DFT results

Cl2KPPb2 in P-6m2, No. 187 was studied in PBE+D3(BJ), where its K0 equals 34 GPa.
Within DFT-PBE, Al2NiRu in P4/mmm, No. 123 (-0.8% biaxial strain in the (001) plane) is found to have a V/N of 12.8 A^3/atom.